We ran r²SCAN+U on MgMnF₆ (R3̄) (T = 600 K) and found that its cubic-to-harmonic force ratio in percent at classical thermal displacements is 23, its 4ph percentage of the scattering rate of heat-carrying modes is 24 and its off-diagonal contribution to lattice thermal conductivity in percent is 14.